Simulation summary

With HSE06 hybrid DFT, we obtain for CGeSi (P3m1) (under 3 GPa) a D(E) averaged from about 0.2 eV below to about 0.2 eV above EF of 0.151 states/eV per atom.
With r2SCAN meta-GGA, we obtain for Br6Cs2Ru (Fm-3m) (remark: doubtful: the run may have ended in a false, metastable or unconverged electronic or spin state) a frequency of the lowest Γ-point optical mode (negative values denote imaginary frequencies) of -155.1 cm⁻¹.